Simulation summary

crystal & symmetry & case & theory & remark & result \\
\hline
Hf3ZrS8 & P2/m & free-standing 2D crystal, 2L & PET-MAD-S 1.6+D3(BJ) (machine-learned potential) & - & cleaving energy 0.4 J/m² \\
Si2CGe & P3m1 & neutral vacancy on the germanium sublattice (site 3 of 3), vs. pure elements, 36 atoms/cell & revPBE & doubtful: it includes the strain energy of another functional's geometry & defect formation enthalpy ΔHf -1.3 eV \\
rock-salt tin monotelluride & Fm-3m & - & r²SCAN & - & theoretical ε(lowest unoccupied) − ε(highest occupied) 0.145 eV \\
Sc3In2N5 & C2/m & - & PBE & doubtful: it includes the strain energy of another functional's geometry & heat of formation -1.0 eV atom⁻¹ \\